Simulation summary

When AlYO3 in P2_1/m is calculated with r2SCAN+D3(BJ) (remark: doubtful), the direction-averaged hole mass mh (harmonic mean) is 1.321 mₑ.